Computed values

monoclinic CdZn2Se3 in Cc, #9 by r²SCAN and r²SCAN+rVV10 → highest longitudinal-optic (LO) polar mode frequency 243 cm^-1